1. WPt9Cu2 (space group P4/mmm), Fe substitutional on Cu, 1 out of 8: r2SCAN+rVV10 (remark: doubtful) net spin moment of the cell 5.168 μB
2. inverse Heusler Fe2CoGe: PBEsol density of states within about 0.4 eV of the Fermi level 0.631 states/eV per atom, spin polarisation near the Fermi level -4.09 %, largest spin moment on one atom 2.671 μB
3. YCoSn (space group Pnma), (1 0 0) surface plane, t_film = 3.6 Å: r²SCAN mean distance to the nearest neighbour 2.380 Å, distance between the film's outermost nuclei 2.427 Å, shortest distance between two atoms 2.300 Å
4. ε-Fe5Al8, Ru substitutional on Fe (13-fold site), 1 out of 10: MS1 (remark: doubtful: it includes the strain energy of another functional's geometry) substitution energy -1.00 eV
5. Y2Zn2Al (space group P4/mbm): PET-OMat-S (machine-learned potential) bulk modulus 65 GPa
6. CdHg2STe2 (space group Cm): r²SCAN calculated gap between filled and empty levels 0.193 eV
7. Ca8BiAs3O2 (space group Amm2): SevenNet-l3i5+D3(BJ) (machine-learned potential) volume 23.2 Å³/atom
8. Nb3Si2 (space group P4/mbm), Cd substitutional on Si, 1 out of 12: vdW-DF3-opt1 density of states within about 0.4 eV of the Fermi level 0.559 states/eV per atom
9. Sr4IrO6 (space group R-3c), Pb substitutional on Ir, 1 out of 4: r2SCAN+rVV10 (remark: doubtful: it includes the strain energy of another functional's geometry) substitution energy 0.09 eV
10. YIrPtSi2 (space group P4/nmm), (1 0 0) surface plane, t_film = 10.2 Å: optB88-vdW (remark: doubtful: it includes the strain energy of another functional's geometry) surface energy 1.81 J/m2
11. Ba2CaPd3O6 (space group Fmmm), Sr substitutional on Ba (8-fold site), doped with 12.5% strontium: RS-DDH calculated widest gap near the Fermi level 3.346 eV, calculated gap between filled and empty levels 3.346 eV
12. Hf2Zr2VSe10 (space group C2/m), sheet, 1 layer: SOGGA work function 5.48 eV